tetragonal La2BiO2(101) on top of cubic ZnS(110) | r²SCAN+rVV10 with HSE06 band edges (remark: this method failed a lab check: a barrier's change between two metals on one substrate) | electron barrier: 0.89 eV | hole barrier: 2.52 eV